Calculated properties

Crystal  Functional  Adsorption energy E_ads of O at 1/4 monolayer [eV]
oxygen adlayer on Y(0001)  r2SCAN (VASP, four layers)  -6.66